DFT results

At the r²SCAN+rVV10 level, (001) surface of hydroxylated monoclinic ZrO₂, 7.5 bridging OH groups per nm², following adsorption of 0.9 HF per nm² (1.07 nm^2 surface supercell) shows a mean Bader charge before modification of surface Zr bonded to 1 F of the added atoms of 2.65 e, a mean net atomic charge (Bader) after modification, surface Zr with 1 added F neighbors of 2.74 e, a starting mean length of the surviving Zr–O back bonds at surface Zr to which 1 added F will be bonded of 2.110 Å and an average length of the unbroken Zr–O back bonds after surface modification, for surface Zr atoms with 1 added F attached of 2.174 Å. At the DFT-PBEsol level, the band of the bend of NH bonded to two Si (mixed with the antisymmetric Si-N stretch of NH bonded to two Si; the 2nd highest in wavenumber of 3 such; one mode per cell) at the reacting site after the step N-H* + HfBr4 → N-HfBr3* + HBr on β-Si₃N₄(0001) surface terminated with 6.0 NH₂ and 6.0 NH per nm² (supercell cross-section 1.5 nm²) (remark: such values missed their lab check in r2SCAN+rVV10; the product may have lower forms) shows a harmonic wavenumber of 1106 cm⁻¹. At the r²SCAN+rVV10 level, a Si dangling bond (backed by two Si and one Ge, a model of the Pb1 centre) near the interface of SiO₂ on Si₀.₇₅Ge₀.₂₅(001) strained to the silicon lattice (1.0 Å into the Si0.75Ge0.25 from interface 1, total charge 0, reaction: Si• + H2S → Si-SH + H) (remark: one path at one site in one model; an end point may not be fully relaxed; not checked against measurements) shows an ETS − EIS of 1.71 eV. At the harmonic transition-state theory on RPBE//rev-vdW-DF2 level, the reaction Rh(cod)(Cp)* → Rh(cyclo[CH2CH2CHCHCH2CHCHCH])(Cp)* + H* on Rh(211) precovered with 11.2 H per nm² (1.78 nm² cell, cod: 1,5-cyclooctadiene) (remark: the barrier may be too high, as the path starts above the reactants' lowest state; may be too fast, as any rise to the separated fragments isn't counted) shows a log10 of the reactive sticking probability at 300 °C, assuming no blocking by the layer of -21.8. At the PBEsol on HSE06 geometries level, the Bi-Te pair (Bi_{Si}–Te_{Si}) in diamond cubic Si (Fd-3m, cubic) (charge 0, spin 1/2, about C3v symmetry, nucleus: Bi with 3 Si at 2.62 to 2.63 Å and 1 Te at 3.21 Å, part of the defect, 3.99 Å from the atom with the most spin) (remark: probably depends on the cell's size) shows a Voronoi spin population of the atom of 0.009 electrons. At the r²SCAN+rVV10 level, SiMe3(NMe2) adsorbed on bare tetragonal SrTiO3(001), TiO2-ended (adsorbed as the whole molecule, 0.83 per square nanometre) (remark: the real surface's reconstruction is left out; at best metastable, as a reacted form is lower in r2SCAN+rVV10) shows a shortest N-Ti bond length between adsorbate and surface of 2.30 Å, a largest-magnitude change in Si-N bond length on adsorption (signed) of 0.075 Å, a largest-magnitude change in C-N bond length on adsorption (signed) of 0.036 Å and a largest-magnitude change in C-H bond length on adsorption (signed) of -0.011 Å. At the r²SCAN ΔSCF level, a Zn atom (with a share of the trapped electrons; neighbours O at 1.89 and 2.01 Å; nearest metal Ga at 2.32 Å; 2.31 Å from the defect) at interstitial H (charge -1; as a hydroxyl; nearest metals Zn at 2.3 Å, Zn at 2.4 Å, Ga at 2.6 Å, Zn at 2.9 Å and Ga at 2.9 Å) in amorphous oxide of Ga and Zn in the atomic ratio 1:1 (remark: not checked against measurements; a learned potential made the glass; metals trap two of the electrons; includes a lasting rearrangement of the glass; without the cell's charged background, about 0.2 eV higher per unit of positive charge) shows a ΔBE(Zn 2p) relative to the Zn mean in the defect-free film of 0.60 eV. At the r²SCAN ΔSCF level, the nearest metal to an H on metal at interstitial H (charge -1) in amorphous oxide of Ga and Zn in the atomic ratio 5:1 (remark: not checked against measurements; a learned potential made the glass; some sites include a lasting rearrangement of the glass; most sites probably have a lower form) shows a 1-standard-deviation spread of the Ga 2p XPS chemical shift over the 26 sites at which that atom is gallium of 0.28 eV and a 1-standard-deviation spread of the Zn 2p XPS chemical shift over the 6 sites at which that atom is zinc of 0.31 eV. According to HSE06 on r²SCAN geometries, an In atom (bonded to 5 O at 2.02 to 2.28 Å) in amorphous oxide of In and Ga in the atomic ratio 2:1 (quenched, defect-free, sample ID 6) (remark: such values missed their lab check, which had only other elements; a learned potential made the glass) has a C_Q (e²qQ/h) of ¹¹⁵In of -113 MHz. According to DD-PBE0 on r²SCAN+rVV10 geometries, perovskite SrZrO3 with 1 Mg for Zr and 2 Ta for Zr in 8 formula units (lowest arrangement found, stress-free, space group P-1) (remark: not checked against measurements) has a theoretical energy band gap of 5.3 eV. According to harmonic transition-state theory on optB88-vdW//rev-vdW-DF2, the splitting of surface-bound Si₂H₆ into adsorbed SiH₃SiH₂ and one hydrogen adatom on the silicon-terminated (10-12) face of NbSi₂ precovered with 16.3 fluorine atoms per square nanometer (cell cross-section 1.53 nm^2) (remark: the same calculation in rev-vdW-DF2 missed its lab check on clean surfaces' barriers; the surface itself rearranges; it may split as it lands; the layer has a lower arrangement that the search missed; the layer rearranges into a higher form than its reference, and a lower one may exist; may include a further rebuilding of the surface) has a log10 k_fwd (s⁻¹) at 200 °C of -6.1, a log10 k_fwd (s⁻¹) at 300 °C of -3.0 and a log10 k_fwd (s⁻¹) at 400 °C of -0.8. According to DFT-HSE06, In_i at the a-SiO₂/a-InGaZnO₄ interface (model no. 2) (3.7 Å into the amorphous SiO2 from interface 2, bonded to 4 O at charge +3, bonded to 1 O at charge +1, Fermi level at the VBM of amorphous InGaZnO4, against tetragonal In) (remark: one site in one model; a hybrid's energy for a metal is a doubtful reference; not checked against measurements) has a formation energy of the +1 charge state of -3.02 eV. At the r²SCAN+rVV10//rev-vdW-DF2 level, the reaction Co(acac)2(g) → Co(s) + 9/2 C(s) + 2 CO2(g) + 7/2 CH4(g) (acac: acetylacetonate) (remark: this method missed its lab check, putting depositions too far uphill) shows a reaction energy (electronic) of -2.51 eV, a Gibbs reaction energy at 200 °C, all gases at 1 bar each of -5.58 eV, a Gibbs reaction energy at 300 °C, all gases at 1 bar each of -6.16 eV and a Gibbs reaction energy at 400 °C, all gases at 1 bar each of -6.72 eV. At the DD-PBE0 on HSE06 geometries level, Sc on Hf's site in HfSiO4 (I41/amd) (charge +1, spin 1, about C1 symmetry, nucleus: Si with 4 O at 1.60 to 1.67 Å, 3.28 Å from the atom with the most spin) (remark: a lower, rearranged state exists; the isotropic part lacks core polarization) shows an isotropic hyperfine constant a(²⁹Si) of 12.9 MHz and an A_dip(²⁹Si) (A∥ = A_iso + 2A_dip) of -0.38 MHz. At the DFT-PBEsol level, zinc segregated at the Ru(0001)∥N-terminated WC-type TaN(0001) coincidence interface (areal solute density 1/1.01 nm⁻², commensurate 16:13 surface cells, θ = 13.9°, ε(TaN) = 2.2%, 2.2%) (remark: the same calculation in r2SCAN missed its lab check; an idealized interface, with no sites tried inside the TaN; the fracture surfaces are metastable) shows a Δ(2γ_int) per solute atom in the Rice-Wang model, solute on the Ru fracture surface (negative = embrittling) of -0.33 eV. At the LC-ωPBE-D3(BJ)/SMD//B3LYP-D4 level, the reaction of the OH⁻ anion with Si(OH)₃–Ge(GeH₃)₃ (model compound for SiGe) that cleaves the Si–Ge linkage in water (microsolvated by 3 extra waters, 1 mol/L etchant, associative route) (remark: this method missed its lab check) shows a relative Gibbs energy of the pre-reactive complex (25 °C, separated reactants as zero) of -10.6 kJ mol⁻¹, a ΔG of TS1 for Si-O bond formation at 25 °C with respect to the separate reactants of 42.8 kJ mol⁻¹, a relative Gibbs energy of intermediate 1 (adduct, 25 °C, separated reactants = 0) of 13.7 kJ mol⁻¹, a relative Gibbs energy ΔG of INT2 (bond cleaved, incoming group bound to the central atom, 25 °C, separated reactants as zero) of -34.5 kJ mol⁻¹, a ΔG(separated reactants → H-transfer TS3) at 25 °C of -22.3 kJ mol⁻¹ and a free energy of the product complex with respect to the isolated reactants at 25 °C of -92.3 kJ mol⁻¹. According to DFT-r2SCAN, a Ga dangling bond (backed by two As and one O) near the interface of Al2O3 on cation-terminated In0.5Ga0.5As(001) (0.5 Å into the In0.5Ga0.5As from interface 1, the upper cation-terminated (001) face of In0.5Ga0.5As against Al2O3, total charge 0, reaction: Ga• + HF → Ga-F + H) (remark: one path at one site in one model; the released atom ends up bonded, not free; an end point may not be fully relaxed; more than one step, with one saddle converged; the path dips below its start; the reactants have a lower arrangement; not checked against measurements) has an ETS − EIS of 0.62 eV. At the r²SCAN ΔSCF on r²SCAN+rVV10 geometries level, a C atom (in C8H24N4Ta; bonded to 3 H and N; one of 8 alike) of reacted Ta(NMe2)5 (split into C8H24N4Ta (on Ge) and C2H6N (on Ge)) on adsorbate-free Ge(100) with buckled Ge-Ge dimers in a p(2×2) arrangement (surface concentration Γ = 0.78 nm⁻²) (remark: its lab check passed, but had no case like this; other products may be lower) shows a C 1s binding energy (referenced to the vacuum level of the adsorbate-free surface, calibrated to one measured line) of 291.08 eV. At the RPBE on rescaled PBEsol geometries level, a freestanding (11-20) thin film (t = 1.84 nm) of Co (P6₃/mmc, hexagonal) (15-layer slab at 300 K, current in the [0001] direction) (remark: not checked against measurements; a lower magnetic state may have been missed) shows a ballistic conductance per unit width of 25.2 G₀/nm, a ballistic conductance per unit cross-sectional area of 1.04 ×10¹⁵ S/m², a ratio of ballistic conductance per cross-sectional area to that of the bulk of 0.775, a (σ/τ)/(σ/τ)_bulk at equal constant τ of 0.786 and a percentage of ballistic conductance carried by majority-spin electrons of 40 %. According to DFT-r2SCAN, a Ga atom (bonded to 5 O at 1.89 to 2.16 Å) in non-crystalline Ga₂O₃ (quenched, defect-free, sample ID 5) (remark: such values missed their lab check; a learned potential made the glass) has a C_Q (e²qQ/h) of ⁷¹Ga of 8.3 MHz and a quadrupolar asymmetry parameter ηQ of 0.60. According to RPBE on r²SCAN geometries, one impact of a neutral 25 eV Ar atom on Si₀.₅Ge₀.₅(100)-2×1 passivated with one hydrogen atom per dimer atom (impinging along the normal, aimed 0.1 Å from the highest Si, with the line 0.50 Å from an H atom 1.4 Å over the top and 0.10 Å from an Si atom in the top level, surface at 0 K) (remark: not checked against measurements; a longer run might end differently; not converged with the k-mesh; one trajectory, not a mean) has an energy of the relaxed post-impact slab and all outgoing species at rest, relative to the initial slab plus the isolated projectile of 6.01 eV. According to LAK on r²SCAN geometries, beta-Ga₂O₃ (C2/m) containing 3.2×10²¹ bismuth atoms per cubic centimeter in place of 8.33% of its gallium atoms (periodically repeated neutral dopants, site with 6 O neighbors, r2SCAN lattice constants of the pristine host, no SOC) (remark: not checked against measurements) has a theoretical Bi s gap-level centroid, E − E_VBM of 1.36 eV, a theoretical bismuth s gap-level bottom, from the VBM of 1.13 eV, a theoretical E_top − E_VBM of the Bi s in-gap band of 1.50 eV, an occupation fraction of the Bi s-derived gap state of 100 % and a fraction of the Bi s level in the band gap residing on Bi of 28 %. According to DD-PBE0 on HSE06 geometries, Hf on Al's site next to a vacancy of Al in θ-Al2O3 (C2/m) (charge 0, spin 1, on the Al site with 4 O at a mean 1.77 Å and the Al site with 4 O at a mean 1.77 Å, about Cs symmetry, nucleus: Al with 4 O at 1.75 to 1.79 Å, 3.19 Å from the atom with the most spin, mean of 2 alike) (remark: the ground state is unsure; the isotropic part lacks core polarization) has an isotropic hyperfine parameter a for ²⁷Al of -1.55 MHz and a ²⁷Al anisotropic hyperfine constant b (A∥ = a + 2b) of 0.32 MHz. At the PBEsol on r²SCAN geometries level, a recoiling P atom in GaP (F-43m) (bonded to 4 Ga, 144-atom cell at 0 K, kicked along [0.32 -0.48 1], 26° from pointing at a bonded neighbour, on a line that passes 1.0 Å from the Ga atom 2.1 Å ahead, one trajectory after a recoil of 39.1 eV) (remark: not checked against measurements; may be off, as a trajectory didn't conserve energy well) shows a maximum potential energy along the trajectory relative to the perfect crystal of 24.51 eV.